First-principles data

crystal, space group, system, functional, result
uranium dodecaboride (UB12), "Fm-3m, #225", -, r²SCAN, shear modulus 234 GPa; Young modulus 527 GPa
La2NiOs3, "R-3m, #166", -, r²SCAN, shear modulus 34 GPa; Young modulus 96 GPa
KAl8SnBi2Sb7, "R3m, #160", -, r²SCAN, density 4.59 g/cc; energy relative to competing phases 26 meV/atom; cohesive energy per atom 3.14 eV atom⁻¹
lithium indium sulfide (LiInS2), "I4_1/amd, #141", -, r²SCAN, shear modulus 37 GPa; Young modulus 91 GPa
ZnBe15O16, "P-4m2, #115", -, r²SCAN, E_form -2.87 eV atom⁻¹
Y5Si2Sb2, "Cmce, #64", -, r²SCAN, "principal plasma energy ratio ħω_p,mid/ħω_p,max 0.92; solar absorptance of a flat surface 57 %; visible light transmittance of a film 10 nm thick 32 %; −ε′/ε″ (532 nm) 0.00; R(532 nm) 42 %; polarised reflectance contrast ΔR at 532 nm 5 points"
Pd5Cu2In2, P4/mmm, (100) surface, r²SCAN, vacuum work function 4.39 eV
ScZr3MoTc7, "Pmm2, #25", -, r²SCAN, E_form -0.26 eV atom⁻¹
CuBe4O4F, "P-3m1, #164", "temperature: 300, grain: 20, mass of: F, mass: 59.0", "Boltzmann equation in r2SCAN+U, with F's mass set to 59", "Tr(κ_ph)/3 at T = 300 K from the phonon Boltzmann equation at the r2SCAN+U level, with one atomic species assigned a different mass 106.87 W/m·K; maximum directional κ_lat at T = 300 K from the phonon BTE with r²SCAN+U force constants and an artificial mass for one element 133.02 W/m·K; lowest directional κ_L at 300 K (r2SCAN+U, phonon BTE, one element's mass altered) 54.56 W/m·K; ratio of highest to lowest directional lattice thermal conductivity at 300 K from the Boltzmann transport equation with r2SCAN+U and a modified atomic mass for one element 2.44; isotopically pure κ_lat at 300 K (orientational average, phonon BTE, r²SCAN+U, mass substitution on one element) 109.38 W/m·K; average phonon linewidth-to-frequency ratio at 300 K from the r2SCAN+U Boltzmann transport equation with the mass of one element modified 0.36 %"
Ca2TiTa2N5, "R3m, #160", -, "r2SCAN, for the best-conducting or the mean polarisation", first plasmon energy E_p (best-conducting or mean polarisation) 2.38 eV
NaAl2GeAs, "P3m1, #156", -, r2SCAN+rVV10, shear modulus 33 GPa; Young modulus 79 GPa
CuAlTeSe, "P222_1, #17", -, DD-r2SCANH with spin-orbit coupling, calculated E_gap 1.58 eV